Pt5NiGe3 (platinum nickel germanide) (space group Cm, no. 8), point defect V_Ge^× (next to 2 Ni and 7 Pt), 27-atom cell | HSE06 | density of states within about 0.4 eV of the Fermi level: 0.363 states/eV per atom
Sr-La-Cu compound Sr2LaCu9 (space group C2/m, no. 12), point defect Li_Cu (site 3 of 3), 1 in 27 | r²SCAN+SOC | density of states within about 0.4 eV of the Fermi level: 0.505 states/eV per atom
Mg9Si5 (space group P63/m), Cu substituting for Mg (11-fold site), 1 in 18 | r²SCAN+SOC | density of states within about 0.4 eV of the Fermi level: 0.186 states/eV per atom
Pt-Pd compound Pt4Pd3 (space group Immm, no. 71), point defect V_Pd^× (next to 2 Pd and 10 Pt), 35-atom cell | HSE06 | density of states within about 0.4 eV of the Fermi level: 1.164 states/eV per atom